Computed values

DFT-r2SCAN run on Cu3NbSeS3 in R3m finished: εs = 7
r2SCAN and HSE06 run on Ru2ErBa3O9 in P63/mmc finished: εs = 24